compound; space group; case; theory; remark; result
Y4Co4InGa; P4/m; -; PBEsol+DMFT; -; "largest lasting magnetic moment of any d shell in the paramagnetic regime 0.297 Bohr magnetons; largest unscreened (instantaneous) d-shell local moment 1.445 Bohr magnetons; QP mass enhancement 1.472"
orthorhombic Rh2Ta; Cmcm; (001) surface, film thickness 9.7 Å; HISS; -; E_vac − E_F 4.65 eV
orthorhombic SnPbTe2; Amm2; Ga_{Sn} defect, 1 out of 6; PET-OMat-S (machine-learned potential); doubtful: it includes the strain energy of another functional's geometry; ΔE_sub 0.41 eV
cubic Ir3Fe; Pm-3m; Mo_{Fe} defect, 1 out of 8; DFT-r2SCAN; -; "DOS within ~0.4 eV of E_F 0.801 states/eV per atom; spin polarisation near the Fermi level 20.96 %; net magnetic moment of the simulation cell (spin only) 26.96 Bohr magnetons; largest local spin magnetic moment μ_spin 3.380 Bohr magnetons"
double perovskite NbInSr2O6; P21/c; -; DFT-HSE06; -; "calculated max. energy gap near E_F 5.279 eV; calculated gap between the highest occupied and lowest unoccupied levels 5.279 eV"
trigonal germanium(II) iodide; P-3m1; free-standing 2D crystal, 4 ML; DFT-HSE06; -; calculated energy band gap 2.65 eV
monoclinic SnTaSSe3; Pm; free-standing 2D crystal, 1-layer-thick film; HSE06+D3(BJ); -; calculated energy band gap 0.00 eV
hexagonal Rh3BaGe2; P6/mmm; Al_{Ge} defect, 1 out of 12; DFT-r2SCAN; -; ΔE_sub -0.09 eV
beta-gallium monosulfide; -; Ca_{Ga} defect, 1 out of 16; DFT (LDA); doubtful: the moment doesn't fit the electron count, so bands are partly filled on this k-mesh; "net magnetic moment of the simulation cell (spin only) 0.778 Bohr magnetons; largest local spin magnetic moment μ_spin 0.158 Bohr magnetons"
triclinic Na2Ge3P3; P-1; -; DFT-r2SCAN; -; "a-axis length 3.619 Å; b-axis lattice constant 8.980 Å; unit-cell edge length c 11.38 Å"
orthorhombic ZnCdS2; Pmc21; (010) surface, film thickness 6.9 Å; G0W0+BSE; -; "E_b^exc of the direct-exciton ground state 0.751 eV; lowest optically allowed excitonic transition energy 2.870 eV"
InGa3Al2As6; P1; Sn substituting for As (site 6 of 6), 1 in 12; DFT-PBEsol; -; ΔE_sub 1.98 eV
AlCo2Ge2; -; (0001)-oriented slab, thickness t ≈ 9 Å (ordered-cell indices); DFT-r2SCAN; -; DOS within ~0.2 eV of E_F 0.372 states/eV per atom
rhombohedral Fe8Nb3Zr; R3m; Ti_{Zr} defect, 1 out of 4; DFT-PBEsol; -; "DOS within ~0.4 eV of E_F 1.306 states/eV per atom; spin polarisation near the Fermi level -9.09 %; net magnetic moment of the simulation cell (spin only) 28.68 Bohr magnetons; largest local spin magnetic moment μ_spin 1.288 Bohr magnetons"
triclinic Mo3W2Nb3; P-1; -; DFT-HSE06; doubtful: it includes the strain energy of another functional's geometry; formation energy -0.13 eV atom⁻¹
monoclinic Rh2AuIr13; C2; dopants on mutually distant sites; DFT-HSE06; doubtful: it includes the strain energy of another functional's geometry; pair interaction energy (negative = attractive) 0.120 eV
LaCu2GaGe; I4mm; -; DFT-PBEsol; -; DOS within ~0.4 eV of E_F 0.391 states/eV per atom
tetragonal PtLa3Te2; I4/mmm; -; DFT-r2SCAN; -; average volume per atom 32.7 A^3/atom
tetragonal RuLaGe3; I4mm; Vac_{La}^× defect, 25-atom simulation cell; PBEsol+DMFT; -; "largest lasting magnetic moment of any d shell in the paramagnetic regime 0.080 Bohr magnetons; largest unscreened (instantaneous) d-shell local moment 1.454 Bohr magnetons"
rhombohedral AuCu3ZrLi; R3m; -; DFT-r2SCAN; -; formation energy -0.20 eV atom⁻¹
monoclinic Al6P5Sb; C2; (100) surface, film thickness 5.9 Å; DFT-r2SCAN; -; surface energy γ 1.05 J m⁻²
rhombohedral AlZn2Ba; R-3m; (11-20) surface, film thickness 4.4 Å; r2SCAN+SOC; -; E_vac − E_F 3.33 eV
hexagonal VNbTa2N4; P-6m2; O_{N} defect (next to 3 Ta and 3 V), 1 out of 16; DFT-PBEsol; -; calculated gap between the highest occupied and lowest unoccupied levels 0.000 eV
orthorhombic SrO4Cl2; Ccce; -; r2SCAN+D3(BJ); -; calculated lowest direct band-gap energy E_dir 2.781 eV